Calculated properties

NbW3C2N2 [Pmm2], +2% biaxial strain in the (001) plane by r2SCAN => longest distance from C to its first shell of neighbours 2.279 Å, strain normal to the (001) plane -1.009 %
Fe3Pt4Ni5 [Amm2] by EAM (force field) (remark: without LO-TO splitting) => top optical phonon 272 cm-1